Compound	Symmetry	Method	Remark	Result
B2AsP	I-42d	r2SCAN	signs depend on the cell's orientation	electrons' part of the Pockels coefficient (r63) -0.60 pm/V; electrons' part of the Pockels coefficient (r41) -0.60 pm/V
BaCaMgAsP	Cmc21	r²SCAN and r²SCAN+rVV10	signs depend on the cell's orientation	electrons' part of the Pockels coefficient (r33) 2.81 pm/V; electrons' part of the Pockels coefficient (r13) 0.28 pm/V; electrons' part of the Pockels coefficient (r42) 0.03 pm/V; electrons' part of the Pockels coefficient (r23) 0.03 pm/V; electrons' part of the Pockels coefficient (r51) 0.28 pm/V
Pb<sub>5</sub>Zr<sub>3</sub>Ti<sub>2</sub>O<sub>15</sub>	#8	r2SCAN	signs depend on the cell's orientation	electrons' part of the Pockels coefficient (r33) 1.42 pm/V; electrons' part of the Pockels coefficient (r62) -0.54 pm/V; electrons' part of the Pockels coefficient (r51) 0.52 pm/V; electrons' part of the Pockels coefficient (r42) 0.01 pm/V; electrons' part of the Pockels coefficient (r21) -0.53 pm/V; electrons' part of the Pockels coefficient (r13) 0.49 pm/V
Zn<sub>2</sub>GeSe<sub>4</sub>	#121	r2SCAN	signs depend on the cell's orientation	electrons' part of the Pockels coefficient (r41) 3.71 pm/V; electrons' part of the Pockels coefficient (r63) 3.91 pm/V
MgCd<sub>2</sub>S<sub>3</sub>	#44	r2SCAN	signs depend on the cell's orientation	electrons' part of the Pockels coefficient (r13) 1.57 pm/V; electrons' part of the Pockels coefficient (r51) 1.58 pm/V; electrons' part of the Pockels coefficient (r42) -1.57 pm/V; electrons' part of the Pockels coefficient (r23) -1.57 pm/V; electrons' part of the Pockels coefficient (r33) -0.02 pm/V
BaCa(BO<sub>3</sub>)F	#8	r2SCAN	signs depend on the cell's orientation	electrons' part of the Pockels coefficient (r23) 0.46 pm/V; electrons' part of the Pockels coefficient (r13) -0.46 pm/V; electrons' part of the Pockels coefficient (r51) -0.49 pm/V; electrons' part of the Pockels coefficient (r33) -0.02 pm/V; electrons' part of the Pockels coefficient (r31) 0.07 pm/V; electrons' part of the Pockels coefficient (r62) 0.07 pm/V
Ag<sub>2</sub>WSe<sub>4</sub>	#121	r²SCAN and r²SCAN+rVV10	signs depend on the cell's orientation	electrons' part of the Pockels coefficient (r41) -3.79 pm/V; electrons' part of the Pockels coefficient (r63) -3.36 pm/V
MgTiSiO<sub>5</sub>	#9	r2SCAN	signs depend on the cell's orientation	electrons' part of the Pockels coefficient (r33) -2.10 pm/V; electrons' part of the Pockels coefficient (r53) 0.83 pm/V; electrons' part of the Pockels coefficient (r31) 0.80 pm/V; electrons' part of the Pockels coefficient (r13) -0.84 pm/V; electrons' part of the Pockels coefficient (r51) -0.78 pm/V; electrons' part of the Pockels coefficient (r11) 0.09 pm/V